At the r2SCAN level, La3Zn2Si2 [Immm] shows a hydrostatic bulk modulus of 65.1 GPa. According to r2SCAN, Ba6Rh2Ag [P-31m] has a hydrostatic bulk modulus of 16.8 GPa. At the r2SCAN level, Cu2P7 [C2/m] shows a hydrostatic bulk modulus of 77.4 GPa. According to r2SCAN, RhPd7 [Fm-3m] has a hydrostatic bulk modulus of 184 GPa. At the r2SCAN level, Sc8C3As2 [C2/m] shows a hydrostatic bulk modulus of 82.1 GPa. According to r²SCAN+rVV10, Y6Te3Se2 [R-3m] has a hydrostatic bulk modulus of 67.5 GPa. At the r2SCAN level, MgNb4O10 [P1] shows a hydrostatic bulk modulus of 159 GPa. According to r2SCAN, Sr8Ni [Fm-3m] has a hydrostatic bulk modulus of 13.0 GPa.